DFT results

- In (101) contact to 1L-MoSSe (Se side down): r2SCAN+rVV10 unrelaxed work of separation 0.434 J/m², spacing 3.23 Å, work function of the contact 3.88 eV, change of vacuum level on adding the sheet 1.04 eV